Computed values

[r2SCAN] NiV2Si2 (space group Immm, No. 71), using the Nb2NiSi2 cell parameters: mean distance to the nearest neighbour = 2.408 Å, mean distance from the V site to its 15 nearest neighbours = 2.913 Å
[r2SCAN] half-Heusler PtTiGe, (110) biaxial strain, ε∥ = +3%, ε⊥ = 0: mean distance to the nearest neighbour = 2.612 Å, shortest distance from Pt to its first shell of neighbours = 2.611 Å, longest distance from Pt to its first shell of neighbours = 2.643 Å
[HSE06] SnBaO2 (space group Pmmn, No. 59): mean distance to the nearest neighbour = 2.147 Å, lattice constant a = 4.003 Å, lattice constant b = 6.394 Å, lattice constant c = 7.718 Å, mean distance from the Ba site to its 6 nearest neighbours = 2.709 Å
[r2SCAN] L12 Pt3Zr (space group Pm-3m, No. 221), (001) biaxial strain, ε∥ = +1.5%, ε⊥ = 0: mean distance to the nearest neighbour = 2.865 Å, shortest distance from Pt to its first shell of neighbours = 2.865 Å, longest distance from Pt to its first shell of neighbours = 2.887 Å
[HSE06] AuLa3S6 (space group P-1, No. 2), (001) biaxial strain, ε∥ = -3.6%, ε⊥ = 0: mean distance to the nearest neighbour = 2.554 Å, shortest distance from S to its first shell of neighbours = 2.327 Å, longest distance from S to its first shell of neighbours = 2.841 Å
[PBEsol] Be2LiNaSb2 (space group P-3m1, No. 164), using the NaLiBe2As2 cell parameters: mean distance to the nearest neighbour = 2.496 Å, mean distance from the Sb site to its 3 nearest neighbours = 2.368 Å
[r2SCAN] B19 RhMo (space group Pmma, No. 51), under +1.5% shear between [100] and [001]: mean distance to the nearest neighbour = 2.686 Å, shortest distance from Mo to its first shell of neighbours = 2.684 Å, longest distance from Mo to its first shell of neighbours = 2.822 Å
[r2SCAN] InB4P4Sb (space group I-4, No. 82), using the GaB4P4Sb cell parameters: mean distance to the nearest neighbour = 2.040 Å, mean distance from the In site to its 4 nearest neighbours = 2.422 Å
[r2SCAN] CdNaRbSe2 (space group I-4m2, No. 119), using the RbNaCdS2 cell parameters: mean distance to the nearest neighbour = 2.896 Å, mean distance from the Se site to its 4 nearest neighbours = 2.717 Å
[HSE06] ScAlN2 (space group P4/mmm), +2.4% biaxial strain in the (001) plane, other dimensions held: mean distance to the nearest neighbour = 2.156 Å, shortest distance from Sc to its first shell of neighbours = 2.156 Å, longest distance from Sc to its first shell of neighbours = 2.204 Å
[r²SCAN+rVV10] Zn4Se3Te (space group Pmm2), +3.6% shear strain between [100] and [001]: mean distance to the nearest neighbour = 2.527 Å, shortest distance from Te to its first shell of neighbours = 2.658 Å, longest distance from Te to its first shell of neighbours = 2.680 Å
[r2SCAN] ZnMg4O5 (space group I4/m, No. 87), (100) biaxial strain, ε∥ = +1.5%, ε⊥ = 0: mean distance to the nearest neighbour = 2.102 Å, shortest distance from Zn to its first shell of neighbours = 2.136 Å, longest distance from Zn to its first shell of neighbours = 2.171 Å
[PBEsol] GdTeSe2O (space group P4/nmm), +3.6% shear strain between [100] and [001]: mean distance to the nearest neighbour = 2.516 Å, shortest distance from O to its first shell of neighbours = 2.293 Å, longest distance from O to its first shell of neighbours = 2.299 Å
[r2SCAN] AgSr2 (space group I4/mmm, No. 139), using the Ba2Ag cell parameters: mean distance to the nearest neighbour = 3.508 Å, mean distance from the Sr site to its 9 nearest neighbours = 3.829 Å
[r2SCAN] Sr2SnPbSi (space group Pm), +2.4% biaxial strain in the (010) plane, other dimensions held: mean distance to the nearest neighbour = 3.002 Å, shortest distance from Pb to its first shell of neighbours = 2.739 Å, longest distance from Pb to its first shell of neighbours = 2.740 Å
[r2SCAN] Ca2Cs4Te3S (space group Cm, No. 8), under +4.5% shear between [001] and [010]: mean distance to the nearest neighbour = 3.187 Å, shortest distance from Te to its first shell of neighbours = 3.029 Å, longest distance from Te to its first shell of neighbours = 3.086 Å
[rVV10] Sn2S3 (space group P-3m1, No. 164), using the Sn2Se3 cell parameters: mean distance to the nearest neighbour = 2.749 Å, mean distance from the S site to its first shell of neighbours = 2.818 Å
[r2SCAN] GaNi2Mo (space group P4/mmm, No. 123), using the MoNi2Al cell parameters: mean distance to the nearest neighbour = 2.509 Å, mean distance from the Ga site to its 12 nearest neighbours = 2.537 Å
[r2SCAN] Pd2SrSiAs (space group I4mm, No. 107), using the SrPd2SiP cell parameters: mean distance to the nearest neighbour = 2.557 Å, mean distance from the As site to its 5 nearest neighbours = 2.529 Å
[HSE06] SrC2 (space group C2/m, No. 12), using the CaC2 cell parameters: mean distance to the nearest neighbour = 1.696 Å, mean distance from the Sr site to its 9 nearest neighbours = 2.726 Å
[HSE06] Li3K2I5 (space group C2/m, No. 12), under +5.4% shear between [001] and [010]: mean distance to the nearest neighbour = 2.930 Å, shortest distance from Li to its first shell of neighbours = 2.732 Å, longest distance from Li to its first shell of neighbours = 3.179 Å
[r2SCAN] Na2SnF6 (space group P-31m), on the lattice of Na2TiF6: mean distance to the nearest neighbour = 2.025 Å, mean distance from the Sn site to its 6 nearest neighbours = 1.969 Å
[r2SCAN] TiHf3CN3 (space group P4/mmm, No. 123), using the Hf3ZrCN3 cell parameters: mean distance to the nearest neighbour = 2.242 Å, mean distance from the Ti site to its 6 nearest neighbours = 2.290 Å
[r2SCAN] In2CuAg3 (space group Pm, No. 6), under +1.5% shear between [001] and [010]: mean distance to the nearest neighbour = 2.846 Å, shortest distance from Ag to its first shell of neighbours = 2.828 Å, longest distance from Ag to its first shell of neighbours = 3.112 Å